First-principles data

- S2 W1, two-dimensional structure, uniaxial strain of +1% parallel to the shortest primitive vector, no Poisson relaxation: HSE E_vac − E_CBM 3.90 eV
- B1 Sb1, two-dimensional structure: r²SCAN E_vac − E_CBM 4.21 eV
- AgBP2S6, sheet, +1.5% biaxial strain in its plane: GGA-PBEsol E_vac − E_CBM 4.66 eV
- ZrSSe, sheet: PW91 E_vac − E_CBM 5.39 eV
- ordered Hf0.4Zr0.6S2, two-dimensional structure, both in-plane lattice constants changed by -1.2%: r²SCAN E_vac − E_CBM 5.26 eV
- Ge1 Sc2 Se4, two-dimensional structure, both in-plane lattice constants changed by +0.75%: HSE (remark: doubtful) E_vac − E_CBM 4.67 eV
- In6 S5 Te1, two-dimensional structure, uniaxial strain of +0.75% parallel to the shortest primitive vector: HSE06@PBE (remark: doubtful) E_vac − E_CBM 4.12 eV
- HfS2, sheet, +3% biaxial strain in its plane: GGA-PBE E_vac − E_CBM 4.96 eV
- Mo1 Se1 Te1, two-dimensional structure, both in-plane lattice constants changed by +1.5%: LAK (remark: doubtful) E_vac − E_CBM 4.61 eV
- Ge2In2S5, sheet: r²SCAN E_vac − E_CBM 5.28 eV
- Ca1 F2 I2 Sn1, two-dimensional structure: DFT-LDA (remark: doubtful) E_vac − E_CBM 3.83 eV
- Cu1 I1 Te2, two-dimensional structure: PBE+D3(BJ) E_vac − E_CBM 4.11 eV